DFT (LDA) gives Cu$_{2}$GeTe$_{3}$ (Imm2, orthorhombic) an atomic volume of 25.4 Å^3/atom.
r²SCAN+U gives Ca3FeAlSi3O12 (Ia-3) an atomic volume of 10.7 Å^3/atom.
r²SCAN+U predicts that Zn16W7MoO32 (C2) has an atomic volume of 13.4 Å^3/atom.
r²SCAN+rVV10 predicts that Hg3Cd8TaSe12 (P1) has an atomic volume of 28.8 Å^3/atom.
DFT (r2SCAN) gives Pr5Bi4Te (I4/m) an atomic volume of 34.8 Å^3/atom.
DFT (r2SCAN) gives Mg$_{3}$Ga (Pm$\bar{3}$m, cubic) an atomic volume of 20.1 Å^3/atom.
DFT (r2SCAN) gives ScMg$_{2}$Zn (I4/mmm, tetragonal) an atomic volume of 20.2 Å^3/atom.
r²SCAN+rVV10 predicts that Ba$_{3}$GeCl$_{2}$ (Immm, orthorhombic) has an atomic volume of 35.5 Å^3/atom.